First-principles data

* YAlN2 (space group C2/m, monoclinic): LDA (remark: doubtful: it includes the strain energy of another functional's geometry) formation energy -1.60 eV/atom
* PdAgBr6 (space group C2/m, monoclinic): r2SCAN+D3(BJ) formation energy -0.46 eV/atom
* WReS4 (space group P-3m1, trigonal): r2SCAN+rVV10 (remark: doubtful: it includes the strain energy of another functional's geometry) formation energy -0.68 eV/atom
* C14H8S2 (space group P21/c, monoclinic): rVV10 formation energy -0.05 eV/atom
* Hf3ZrSb4O2 (space group Amm2, orthorhombic): HSE06 (remark: doubtful: it includes the strain energy of another functional's geometry) formation energy -1.17 eV/atom
* Ca3Ag3AsP2 (space group P-6): PET-MAD-S 1.6 (machine-learned potential) formation energy -0.88 eV/atom
* LiScTaCoCu2Al3 (space group Pm, monoclinic): HSE06 formation energy -0.17 eV/atom
* Zn2PN3 (space group Cmce, orthorhombic): PET-OMAD-S (machine-learned potential) formation energy -0.12 eV/atom
* Sc2IrNi2Pt (space group C2/c): BEEF-vdW (remark: doubtful: it includes the strain energy of another functional's geometry) formation energy -0.71 eV/atom
* YMnGe2 (space group Cmcm): PBEsol (remark: not the ground state) formation energy -0.47 eV/atom
* ZrMoSi2C4 (space group P3m1, trigonal), ordered, space group P3m1, 10% unlike pairs: r2SCAN formation energy 0.00 eV/atom
* CaCuSb (space group P63/mmc, hexagonal): vdW-DF-cx formation energy -0.67 eV/atom